Calculated properties

* Fe2WO6 [Pbcn, No. 60]: r²SCAN+U electrons per atom (filled shells, Fe 3d) 5.6, band centre from the valence band top (filled shells, Fe 3d) -5.69 eV, electrons per atom (filled shells, W 5d) 2.9, band centre from the valence band top (filled shells, W 5d) -4.61 eV, electrons per atom (filled shells, O 2p) 5.0, band centre from the valence band top (filled shells, O 2p) -2.90 eV
* AgMnTe3 [C2/c, No. 15]: r²SCAN+rVV10 electrons per atom (filled shells, Ag 4d) 9.8, band centre from the Fermi level (filled shells, Ag 4d) -4.69 eV, electrons per atom (filled shells, Mn 3d) 5.4, band centre from the Fermi level (filled shells, Mn 3d) -3.56 eV, electrons per atom (filled shells, Te 5s) 1.9, band centre from the Fermi level (filled shells, Te 5s) -11.57 eV
* ThCu2Sn2 [P4/nmm, No. 129]: DFT (r2SCAN) electrons per atom (filled shells, Th 6d) 2.9, band centre from the Fermi level (filled shells, Th 6d) -2.85 eV, electrons per atom (filled shells, Th 5f) 0.5, band centre from the Fermi level (filled shells, Th 5f) -1.76 eV, electrons per atom (filled shells, Cu 3d) 9.7, band centre from the Fermi level (filled shells, Cu 3d) -3.79 eV
* Pd4AgGa [Cmmm, No. 65]: DFT (r2SCAN) electrons per atom (filled shells, Ga 4p) 2.0, band centre from the Fermi level (filled shells, Ga 4p) -3.92 eV
* V5Te8 [P-3m1, No. 164]: r²SCAN+rVV10 electrons per atom (filled shells, V 3d) 3.9, band centre from the Fermi level (filled shells, V 3d) -1.66 eV, electrons per atom (filled shells, Te 5s) 1.8, band centre from the Fermi level (filled shells, Te 5s) -11.30 eV, electrons per atom (filled shells, Te 5p) 4.4, band centre from the Fermi level (filled shells, Te 5p) -2.95 eV
* SiO2 [P6322, No. 182]: DFT (r2SCAN) electrons per atom (filled shells, Si 3p) 0.9, band centre from the valence band top (filled shells, Si 3p) -4.73 eV, electrons per atom (filled shells, O 2p) 5.2, band centre from the valence band top (filled shells, O 2p) -2.84 eV
* Zn2Ti2SnO7 [Cmc21, No. 36]: DFT (r2SCAN) electrons per atom (filled shells, Zn 3d) 9.9, band centre from the valence band top (filled shells, Zn 3d) -5.21 eV, electrons per atom (filled shells, Ti 3d) 2.1, band centre from the valence band top (filled shells, Ti 3d) -3.75 eV, electrons per atom (filled shells, Sn 5s) 1.7, band centre from the valence band top (filled shells, Sn 5s) -3.70 eV
* Na4Ni3Sb2O10 [C2/m, No. 12]: r²SCAN+U electrons per atom (filled shells, Ni 3d) 8.2, band centre from the valence band top (filled shells, Ni 3d) -2.44 eV, electrons per atom (filled shells, Sb 5s) 0.7, band centre from the valence band top (filled shells, Sb 5s) -8.14 eV, electrons per atom (filled shells, Sb 5p) 1.1, band centre from the valence band top (filled shells, Sb 5p) -4.99 eV